DFT results

IrSr2O4(111) surface (Pbam, No. 55) by r2SCAN → surface energy γ 0.97 J/m2
Al2MgS4(210) surface (Pnma, No. 62) by r2SCAN (remark: may be polar) → surface energy γ 0.72 J/m2
In3Sr(0001) surface (P6_3/mmc, No. 194) by r2SCAN+rVV10 → surface energy γ 0.75 J/m2
MnTl2Cl4(010) surface (P2_1/m, No. 11) by r2SCAN+rVV10 → surface energy γ 0.19 J/m2
Sn3ZnSr2(10-14) surface (P6_3/mmc, No. 194) by r2SCAN → surface energy γ 0.66 J/m2
CoMg3Sc2(103) surface (P4/mmm, No. 123) by r2SCAN → surface energy γ 1.11 J/m2
RuNb4(001) surface (C2/m, No. 12) by r2SCAN → surface energy γ 2.60 J/m2
SnNa2Se3(110) surface (P2_1/c, No. 14) by r2SCAN → surface energy γ 0.24 J/m2
GeSbTe2Se(150) surface (Cmc2_1, No. 36) by r2SCAN+rVV10 → surface energy γ 0.31 J/m2
MgPtCd (P63/mmc), (21-31) surface by r2SCAN → surface energy γ 1.09 J/m2
PbAs2O6 (P-31m), (0001) surface by r2SCAN → surface energy γ 0.46 J/m2
SnBeAg2S4(110) surface (I-42m, No. 121) by r2SCAN (remark: may be polar) → surface energy γ 0.49 J/m2
Ni2HfSb (P63/mmc), (10-13) surface, no spin by r2SCAN → surface energy γ 1.67 J/m2
InY2(21-30) surface (P6_3/mmc, No. 194) by PBEsol → surface energy γ 1.12 J/m2
Mo2OsB2 (Pnnm), (031) surface by r2SCAN → surface energy γ 2.79 J/m2
SnGe3(111) surface (P-4m2, No. 115) by r2SCAN → surface energy γ 0.93 J/m2
MgRb2Br4(001) surface (I4/mmm, No. 139) by r2SCAN+rVV10 → surface energy γ 0.16 J/m2
Y2ReC2 (Pnma), (010) surface by r2SCAN → surface energy γ 1.48 J/m2
Zn2InBi5 (Cm), (20-1) surface by RPBE → surface energy γ 0.12 J/m2
WTa8(110) surface (I4/mmm, No. 139) by PBEsol → surface energy γ 2.65 J/m2
CaFe2O4-type Sc2SrO4(101) surface by PBEsol → surface energy γ 1.36 J/m2
Sr3Pt4In4 (Immm), (011) surface by r2SCAN → surface energy γ 0.77 J/m2
Ga2TlSc5(213) surface (I4/mcm, No. 140) by r2SCAN+rVV10 → surface energy γ 1.52 J/m2
V2TaC2(01-15) surface (R-3m, No. 166) by LDA → surface energy γ 2.39 J/m2
AlHg2CuTe4(102) surface (I-42m, No. 121) by r2SCAN → surface energy γ 0.27 J/m2
IrNb8Ta7C16(301) surface (P-1, No. 2) by r2SCAN → surface energy γ 1.56 J/m2
Zn3Ni4Mn(312) surface (I4/mmm, No. 139) by r2SCAN → surface energy γ 1.97 J/m2
Cu2GeTe2S(001) surface (Cc, No. 9) by r2SCAN+rVV10 → surface energy γ 0.38 J/m2
Cu4PdGd(111) surface (F-43m, No. 216) by r2SCAN → surface energy γ 1.49 J/m2
Al2Mg15Ba2(21-31) surface (R-3m, No. 166) by r2SCAN+rVV10 → surface energy γ 0.84 J/m2
Ni2SrSi2N(112) surface (I4/mmm, No. 139), spin polarisation off by r2SCAN → surface energy γ 1.36 J/m2
Zr6RuO (P-1), (010) surface by r2SCAN → surface energy γ 1.73 J/m2